DFT results

HSE06 run on SrSnO3 (strontium stannate) [Imma, #74] finished: cell length a = 5.718 Å, b = 8.050 Å, c lattice constant = 5.756 Å, ρ = 6.375 g/cm³, mean distance to the closest neighbouring atom = 2.144 Å, d_min(Sn–first shell) = 2.054 Å; vs measured: SrSnO3 (perovskite, Pnma): density 6.434 g/cm³ (from unit-cell volume)